Simulation summary

At the r2SCAN+rVV10 level, the etch step (*As)2(*AsBr)InBr → the surface without it + InBr(g) (InBr leaving; once the site has reacted with 1 Br2) on (110)-oriented In0.5Ga0.5As with a clean surface (1.46 nm² cell) (remark: it's only for a move to another site; the alloy is an ordered stand-in; the saddle may be that of another motion) shows an In–As separation at the saddle point (shortest of 3 bonds broken in the reaction) of 2.99 angstrom, a length of the longest of 3 scissile In-As bonds in the transition-state geometry of 5.50 angstrom and a lower limit of the imaginary vibrational frequency at the transition state of 68 cm-1.